Computed values

Within r2SCAN+rVV10, Ga$_2$SnTe (space group I$\bar{4}$2d, #122) (absolute temperature 300 K) is found to have a cubic anharmonic force as a percentage of the harmonic force at classical thermal displacements of 19, a percentage share of four-phonon interactions in the scattering of heat-conducting phonons of 13 and a percentage of κ$_{lat}$ carried by phonon coherences of 2.
Within r2SCAN+U, B$_2$InMnO$_6$ (space group P$\bar{1}$, #2) (absolute temperature 300 K) is found to have a cubic anharmonic force as a percentage of the harmonic force at classical thermal displacements of 13, a percentage share of four-phonon interactions in the scattering of heat-conducting phonons of 4 and a percentage of κ$_{lat}$ carried by phonon coherences of 2.
Within r2SCAN+rVV10, ClLaSe (space group Pnma, #62) (absolute temperature 300 K) is found to have a cubic anharmonic force as a percentage of the harmonic force at classical thermal displacements of 16, a percentage share of four-phonon interactions in the scattering of heat-conducting phonons of 7 and a percentage of κ$_{lat}$ carried by phonon coherences of 6.
BiCdSe2I (space group C2/m) (at 300 K) was studied in r2SCAN+rVV10, where its cubic anharmonic force as a percentage of the harmonic force at classical thermal displacements equals 21, its percentage share of four-phonon interactions in the scattering of heat-conducting phonons equals 12 and its percentage of κ$_{lat}$ carried by phonon coherences equals 25.